Relaxed structures from a DFT study of C on Si's site next to Si on C's site in SiC (P63mc); 4H polytype, on the hexagonal site of C and the quasi-cubic site of Si

They can include metastable forms, forms that only their symmetry keeps from distorting, and reference structures, such as a clean host or a free molecule. Many lattices were held, and may come from another functional. Learned potentials proposed many of the starting structures, and made any amorphous part.

A supercell with the defect (80 C and 80 Si atoms, charge +1, net moment 1 μB), relaxed in HSE06:
160
Lattice="-6.1558 10.6622 0 7.6948 -2.6655 -10.0772 -12.3116 -5.3311 0" pbc="T T T"
Si -0.005 -5.356 -10.065
Si 1.56 -2.712 -10.064
Si -9.199 -0.004 -10.071
Si 3.084 0.029 -10.064
Si -10.757 2.674 -10.068
Si -7.701 2.66 -10.07
Si -4.64 2.675 -10.066
Si -1.567 2.709 -10.064
Si 1.565 2.654 -10.065
Si 4.648 -2.455 -9.966
C -3.296 5.212 -9.97
Si 0.193 5.254 -9.962
C -3.138 5.299 -8.338
C -6.156 -5.33 -8.189
C -3.081 -5.332 -8.189
C -7.698 -2.663 -8.192
C -4.617 -2.663 -8.193
C -1.538 -2.665 -8.193
C 1.539 -2.664 -8.189
C -9.23 -0.003 -8.179
C -6.157 0 -8.19
C -3.077 0.004 -8.194
C 0.002 0.003 -8.192
C 3.08 0.003 -8.181
C -10.771 2.668 -8.181
C -7.7 2.662 -8.178
C -4.633 2.657 -8.182
C -1.538 2.667 -8.19
C 1.542 2.666 -8.18
C -6.173 5.322 -8.181
C 4.624 -2.636 -8.128
C 0.033 5.321 -8.122
Si -4.616 -6.214 -7.55
Si -6.161 -3.552 -7.569
Si -3.078 -3.556 -7.568
Si -0.003 -3.562 -7.568
Si -7.688 -0.89 -7.55
Si -4.618 -0.885 -7.568
Si -1.539 -0.887 -7.569
Si 1.537 -0.888 -7.557
Si -3.086 1.781 -7.569
Si -0.001 1.777 -7.557
Si -4.638 4.431 -7.566
Si -1.565 4.443 -7.595
Si -3.094 7.086 -7.594
Si 4.619 -0.858 -7.514
Si -9.232 1.775 -7.546
Si -6.165 1.769 -7.548
Si 3.082 1.78 -7.546
Si -7.707 4.438 -7.548
Si 1.566 4.428 -7.511
Si 0.016 7.117 -7.531
C -9.236 -3.554 -5.653
C -6.176 -3.564 -5.688
C -3.081 -3.556 -5.677
C -7.694 -0.891 -5.654
C -4.621 -0.887 -5.678
C -1.538 -0.887 -5.678
C 1.539 -0.89 -5.664
C -12.309 1.781 -5.651
C -9.237 1.775 -5.653
C -3.082 1.789 -5.682
C -0.002 1.779 -5.663
C -10.777 4.446 -5.654
C -4.62 4.442 -5.669
C -1.555 4.454 -5.69
C -6.15 7.1 -5.682
C -3.079 7.09 -5.69
C -7.697 -6.211 -5.636
C -10.765 -0.895 -5.635
C -6.162 1.771 -5.649
C -7.705 4.442 -5.649
Si -4.641 -2.677 -5.1
Si -1.527 -2.672 -5.081
Si -3.078 0.017 -5.083
Si -1.543 2.674 -5.055
Si -4.615 7.991 -5.055
Si -9.239 -5.328 -5.027
Si -6.155 -5.324 -5.025
Si -10.773 -2.67 -5.026
Si -7.694 -2.666 -5.03
Si -9.228 0 -5.024
Si -6.154 -0.009 -5.028
Si -0.001 0.001 -5.045
Si -10.771 2.67 -5.029
Si -7.699 2.664 -5.029
Si -4.62 2.666 -5.046
Si -9.242 5.339 -5.028
Si -6.159 5.33 -5.046
Si -3.084 5.329 -5.043
Si -0.005 5.332 -5.044
Si -1.543 7.993 -5.043
C -4.658 -2.688 -3.243
C -12.313 0 -3.154
C -3.076 0.027 -3.202
C -13.854 2.665 -3.153
C -4.617 2.666 -3.151
C -1.539 2.671 -3.159
C -6.157 5.331 -3.151
C -3.079 5.331 -3.153
C -7.673 7.986 -3.199
C -4.615 7.993 -3.159
C -9.241 -5.333 -3.143
C -10.772 -2.67 -3.141
C -7.691 -2.67 -3.134
C -9.23 -0.001 -3.14
C -6.15 -0.019 -3.122
C -0.001 -0.001 -3.149
C -10.773 2.669 -3.144
C -7.698 2.664 -3.138
C -12.312 5.338 -3.131
C -9.248 5.346 -3.122
Si -3.106 -1.79 -2.753
Si -10.773 -4.444 -2.514
Si -7.703 -4.447 -2.51
Si -12.308 -1.774 -2.524
Si -9.23 -1.779 -2.515
Si -6.135 -1.81 -2.496
Si -13.849 0.89 -2.523
Si -10.77 0.89 -2.521
Si -7.691 0.882 -2.512
Si -4.612 0.888 -2.533
Si -1.539 0.892 -2.54
Si -15.389 3.552 -2.522
Si -12.312 3.557 -2.52
Si -9.238 3.562 -2.514
Si -6.156 3.554 -2.527
Si -3.076 3.557 -2.527
Si -7.693 6.225 -2.53
Si -4.616 6.219 -2.526
Si -10.79 6.257 -2.495
Si -6.154 8.883 -2.536
C -10.77 -4.441 -0.619
C -12.297 -1.764 -0.626
C -9.219 -1.777 -0.621
C -13.843 0.895 -0.626
C -10.762 0.896 -0.626
C -7.674 0.867 -0.619
C -4.621 0.902 -0.624
C -1.513 0.913 -0.632
C -15.378 3.554 -0.624
C -12.303 3.567 -0.624
C -9.242 3.585 -0.62
C -6.156 3.552 -0.627
C -3.071 3.558 -0.625
C -13.869 6.209 -0.616
C -7.682 6.207 -0.623
C -4.612 6.221 -0.625
Si -9.502 8.724 -0.557
C -6.119 8.894 -0.627
C -6.066 -1.901 -0.539
C -10.833 6.366 -0.539
Si -10.764 -2.665 0
Si -13.83 -2.634 0
Si -15.381 0.008 -0.002
Si -12.302 0.01 -0.005
Si -9.229 -0.003 -0.003
Si -13.841 2.671 -0.002
Si -10.772 2.673 -0.004
Si -7.697 2.664 0
